Computed values

Q: What does DFT (r2SCAN) give for Hf₁₅Ti₁₆CoAl₁₆ [#164]?
A: The G-modulus is 74 GPa and the Young's modulus E is 182 GPa.

Q: What does DFT (r2SCAN) give for Sc4CoAs [Pnma] (remark: the magnetic order is undecided)?
A: The net magnetization is 0.2 μ_B/atom.

Q: What does DFT (r2SCAN) give for a BaHoAgTe₃(010) slab [#63]?
A: The surface energy σ is 0.5 J/m2.

Q: What does DFT (r2SCAN) give for Hf₃In₄ [#127]?
A: The bulk modulus B is 87 GPa.

Task: estimate the DFT (r2SCAN) result for Co₂Al [#123].
Answer: E_form -0.3 eV atom⁻¹

Task: estimate the r²SCAN+rVV10 result for Bi₆WO₁₂ [#148].
Answer: density ρ 9.38 g/cm³, E_hull (compound itself excluded from the hull) 16 meV/atom and cohesion energy 4.64 eV atom⁻¹

Q: What does DFT (r2SCAN) give for Ag₂HgO₂ [#96]?
A: The E_form is -0.3 eV atom⁻¹.

Q: What does DFT (r2SCAN) give for CdAlAsTe [#160]?
A: The clamped-ion permittivity ε∞ computed with the r2SCAN functional is 8.65.

Q: What does DFT (r2SCAN) give for Sc5SbSe4 [R-3m]?
A: The E_form is -1.7 eV atom⁻¹.

Task: estimate the DFT (r2SCAN) result for Sr₂Pd₃Sb₂As [#71].
Answer: bulk modulus B 75 GPa

Task: estimate the DFT (r2SCAN) result for CsCl-type VFe (spin-unpolarized).
Answer: E_form 0.1 eV atom⁻¹

Q: What does DFT (r2SCAN) give for an AgIn₂I₃(011) slab [#62]?
A: The surface energy σ is 0.1 J/m2.